Simulation summary

Crystal	Space group	Method	Average DOS within approximately ±0.2 eV of the Fermi level [states/eV per atom]
trigonal NbZrHfN3	P3m1	PBEsol	0.344